{"compound": "monoclinic Pb3Zr2TiO9", "space_group": "Pm", "system": "+2% biaxial strain in the (001) plane", "method": "DFT (PBEsol)", "a-axis length [angstrom]": 4.302, "lattice constant b [angstrom]": 4.132, "lattice parameter c [angstrom]": 11.94, "crystal density [g/cm^3]": 7.793, "mean nearest-neighbour distance [angstrom]": 2.056, "min. O–1NN distance [angstrom]": 1.750}
{"compound": "monoclinic Al5BN3As3", "space_group": "Cm", "system": "at 3 GPa", "method": "DFT (PBEsol)", "cell volume per atom [Å³/atom]": 14.2}